First-principles data

Formula  Space group  Method  Remark  Volume per atom [Å³ per atom]
Mg2AgPd3Zn2  Fmmm, orthorhombic  DFT-HSE06  doubtful: it relaxed to a cell whose proportions differ from the given one's by over 8%  15.4
Zr3Ti2O5  C2/m, monoclinic  MACE-MPA-0 (machine-learned potential)  -  12.8
PdPtAg7  P-6, hexagonal  DFT-r2SCAN  -  16.9
Rb3Tl3Cl2Br4  Cm, monoclinic  DFT-r2SCAN  -  37.6
TaNb  R-3m  HISS  -  18.3
MnAu8Cu2  C2/m  MACE-MPA-0 (machine-learned potential)  -  16.9
HgPbSSe  P2/m, monoclinic  DFT-HSE06  -  35.7
Sr4AlGa5  Amm2, orthorhombic  DFT-r2SCAN  -  28.2
Nb2Mo3S7Se3  Cm, monoclinic  r2SCAN+D3(BJ)  -  19.2
Nb2AlC MAX phase  P63/mmc  DFT-PBEsol  -  14.3
Ra2AsI  R-3m, rhombohedral  PET-MAD-S 1.6 (machine-learned potential)  -  47.2
In2Al3Sb5  I-4m2  PET-MAD-S 1.6 (machine-learned potential)  -  31.6